Calculated properties

- Mg4Te3Se (space group R3m), holes: HSE06 with spin–orbit coupling maximum PF/τ at 300 K with a Seebeck coefficient of at least 100 μV/K in magnitude 3.2 ×10¹⁰ W/(m K² s), maximum PF/τ at 600 K with a Seebeck coefficient of at least 100 μV/K in magnitude 13 ×10¹⁰ W/(m K² s)
- orthorhombic In2Te2S (space group Imm2, No. 44), conduction electrons: r²SCAN with spin–orbit coupling maximum PF/τ at 300 K with a Seebeck coefficient of at least 100 μV/K in magnitude 1.8 ×10¹⁰ W/(m K² s)
- orthorhombic RbPaF6 (space group Cmme, No. 67), holes: HSE06 with spin–orbit coupling (remark: The holes are so heavy that they may hop rather than move in bands, which the calculation assumes) (PF/τ)_max (300 K) 5.9 ×10¹⁰ W/(m K² s), (PF/τ)_max (600 K) 6.0 ×10¹⁰ W/(m K² s), (PF/τ)_max (900 K) 6.1 ×10¹⁰ W/(m K² s)
- Na2TiOS2 (space group P21/c), holes: HSE06 with spin–orbit coupling (PF/τ)_max (300 K) 9.3 ×10¹⁰ W/(m K² s), (PF/τ)_max (600 K) 13 ×10¹⁰ W/(m K² s), (PF/τ)_max (900 K) 15 ×10¹⁰ W/(m K² s)
- LiHSO4 (space group P21/c), holes: r²SCAN with spin–orbit coupling (remark: The holes are so heavy that they may hop rather than move in bands, which the calculation assumes) (PF/τ)_max (300 K) 12 ×10¹⁰ W/(m K² s), (PF/τ)_max (600 K) 13 ×10¹⁰ W/(m K² s), (PF/τ)_max (900 K) 12 ×10¹⁰ W/(m K² s)
- orthorhombic Ga2TaSbO8 (space group Cmmm, No. 65), conduction electrons: r²SCAN with spin–orbit coupling maximum PF/τ at 300 K with a Seebeck coefficient of at least 100 μV/K in magnitude 7.6 ×10¹⁰ W/(m K² s)
- monoclinic Ca3Al2As4 (space group C2/c, No. 15), conduction electrons: r²SCAN with spin–orbit coupling (PF/τ)_max (300 K) 15 ×10¹⁰ W/(m K² s), (PF/τ)_max (600 K) 33 ×10¹⁰ W/(m K² s), (PF/τ)_max (900 K) 45 ×10¹⁰ W/(m K² s)
- Ge2TeS2 (space group Cc), holes: r²SCAN with spin–orbit coupling (PF/τ)_max (300 K) 10 ×10¹⁰ W/(m K² s), (PF/τ)_max (600 K) 24 ×10¹⁰ W/(m K² s), (PF/τ)_max (900 K) 33 ×10¹⁰ W/(m K² s)